Computed values

## BiCu3Se4 (space group #12)
PBEsol results
mean distance from the Cu site to its first shell of neighbours: 2.515 Å

## Cu3Ni2 (space group C2/m)
PBEsol results
mean distance from the Cu site to its first shell of neighbours: 2.551 Å